Formula, Space group, System, expt., Functional, Result
O9 Sc4 Sr3, R3, "La-on-Sc substitution (LaSc) (site 2 of 4), 1 of 8 replaced", -, r2SCAN, lattice constant a 5.749 angstrom; lattice parameter c 23.91 angstrom; average distance from the impurity site to the 6 nearest atoms 2.395 angstrom; atomic volume change ΔΩ/Ω_0 4.098 %
Hg3 Se1 Te5 Zn3, Pm, "Cu-on-Hg substitution (CuHg) (site 3 of 3), 1 of 6 replaced", -, r2SCAN, lattice constant a 6.186 angstrom; unit cell dimension b 4.393 angstrom; lattice parameter c 13.17 angstrom; average distance from the impurity site to the 4 nearest atoms 2.570 angstrom; atomic volume change ΔΩ/Ω_0 -3.081 %
Zr2TiMo3N6, P312, -, -, r2SCAN, lattice constant a 5.079 angstrom; lattice parameter c 5.727 angstrom
Cu1 La2 Pt4 Si3, C222, "As-on-Si substitution (AsSi) (5-fold site), 1 of 9 replaced", -, r2SCAN, lattice constant a 6.041 angstrom; unit cell dimension b 6.154 angstrom; lattice parameter c 9.915 angstrom; average distance from the impurity site to the 5 nearest atoms 2.629 angstrom; atomic volume change ΔΩ/Ω_0 0.752 %
Al6 Fe1 Zn2, P31m, -, -, r2SCAN, lattice constant a 7.085 angstrom; lattice parameter c 3.021 angstrom
Bi1 Pt2 Te3, P-3m1, -, -, r2SCAN, lattice constant a 8.173 angstrom; lattice parameter c 5.402 angstrom
Nb2IrPdSi2, Pmc21, "Zn substituting for Si (site 1 of 2), 1 in 8", -, r2SCAN, lattice constant a 3.780 angstrom; unit cell dimension b 7.387 angstrom; lattice parameter c 6.429 angstrom; average distance from the impurity site to the 9 nearest atoms 2.618 angstrom; atomic volume change ΔΩ/Ω_0 0.371 %
β-GaSe, P63/mmc, "Pt substituting for Ga, 1 in 16", -, rVV10, lattice constant a 3.867 angstrom; lattice parameter c 15.91 angstrom; average distance from the impurity site to the 4 nearest atoms 2.471 angstrom; atomic volume change ΔΩ/Ω_0 -0.476 %
Ag5 Sn2, P-1, "Zn-on-Ag substitution (ZnAg) (next to 8 Ag and 4 Sn), 1 of 20 replaced", -, r2SCAN, lattice constant a 5.220 angstrom; unit cell dimension b 7.237 angstrom; lattice parameter c 7.691 angstrom; average distance from the impurity site to the 12 nearest atoms 2.997 angstrom; atomic volume change ΔΩ/Ω_0 -0.185 %
Mg2HgZn2Se5, R3m, -, -, HSE06, lattice constant a 4.163 angstrom; lattice parameter c 51.27 angstrom; crystal density 5.016 g/cm³; nearest-neighbor distance averaged over all atoms 2.529 angstrom; closest atom–atom distance 2.467 angstrom
Ba1 Ir4 Si4, I4/m, "Al-on-Si substitution (AlSi), 1 of 12 replaced", -, r2SCAN, lattice constant a 8.817 angstrom; lattice parameter c 4.097 angstrom; average distance from the impurity site to the 6 nearest atoms 2.468 angstrom; atomic volume change ΔΩ/Ω_0 0.342 %
cadmium metastannate (CdSnO3), Pnma, -, "a = 7.8 Å (perovskite, monoclinic pseudocubic cell, 8 formula units, on the paper's own axes), density = 7.615 g/cm³ (perovskite type, X-ray cell volume)", r2SCAN, lattice constant a 5.616 angstrom; unit cell dimension b 7.921 angstrom; lattice parameter c 5.491 angstrom; crystal density 7.591 g/cm³; nearest-neighbor distance averaged over all atoms 2.106 angstrom; average distance d_avg from Sn to the 6 nearest atoms 2.073 angstrom